DFT results

At the HSE06-D3(BJ)//r2SCAN+rVV10 level, the reaction O-Y(MeCp)2* + H2O → O-Y(MeCp)(OH)* + MeCpH (co-reactant's ligand exchange; following O-H* + Y(MeCp)3 → O-Y(MeCp)2* + MeCpH; the grafted Y is bonded to one O and one OH of the surface) on SiO₂(101) (α-cristobalite, 4.9 single silanols/nm²) (A_cell = 1.63 nm²) shows a computed thin-slab Eg including surface states prior to reaction of 4.50 eV, an E_HOMO (slab, vs. vacuum, before reaction) of -5.79 eV, a position of the initial slab's lowest empty electronic state relative to E_vac of -1.29 eV, a computed energy gap of the thin slab including surface states at the reaction's saddle point of 4.30 eV, a computed thin-slab band gap including surface states after the reaction and removal of any gaseous product of 4.89 eV and a slab HOMO energy vs. vacuum after reaction (any gas-phase product removed) of -6.46 eV.
At the r2SCAN ΔSCF level, Nb on Hf's site next to interstitial N in monoclinic HfO2 (P21/c) (charge +2, atom: N with 2 O at 1.44 to 1.49 Å, 1 Nb at 2.07 Å and 1 Hf at 2.60 Å, part of the defect) (remark: such values missed their lab check) shows a N 1s binding energy minus that of nitrogen substituting for oxygen in charge state -1 of 6.26 eV, an initial-state contribution to the N 1s core-level shift relative to substitutional N on the O site in charge state -1 of 5.89 eV and a final-state component of the N 1s CLS (vs. N_O with q = -1) of 0.37 eV.